DFT-PBEsol gives YZn3Al2 in Cmmm a ΔH_f of -0.28 eV/atom.
DFT (LDA) predicts that FeIn5 in I4/mcm has a density of electronic states g(E) within roughly 0.4 eV on either side of the Fermi level of 0.729 states/eV per atom, a spin polarization ratio near the Fermi energy of -51.00 % and a maximum spin magnetic moment on a single atom of 2.275 μB.
hybrid DFT (HSE06) gives In2AlP2As in Cm (same cell size and shape as In2GaP2As) an average electron effective mass of 0.11 m0.
rVV10 gives Sn6H14O5 in C2 (at 3 GPa) a theoretical E_g^dir of 0.936 eV.